{"formula": "amorphous indium gallium zinc oxide with an atomic ratio of In:Ga:Zn = 4:1:1", "case": "O atom (bonded to 2 In and 1 Ga; 3.09 Å from the defect) at an O vacancy holding one H (charge -1; as H on metal; the missing O was bonded to 1 In and 2 Ga; nearest metals Zn at 1.7 Å, In at 1.8 Å, In at 2.3 Å, In at 2.4 Å and Ga at 3.5 Å)", "xc": "r2SCAN", "remark": "not checked against measurements; a learned potential made the glass; metals trap two of the electrons, and in HSE06 such forms are almost never as stable as charge +1; without the cell's charged background, about 0.2 eV higher per unit of positive charge; with the core hole its sign may differ", "initial-state O 1s binding-energy shift (relative to its element's mean in the defect-free film) [eV]": -0.10, "initial-state O 1s binding-energy shift (relative to the same atom without the defect) [eV]": 0.34}